HgAsAlSeTe3 (space group P1) / LAK (remark: doubtful) / direction-averaged hole mass mh (harmonic mean) 0.898 mₑ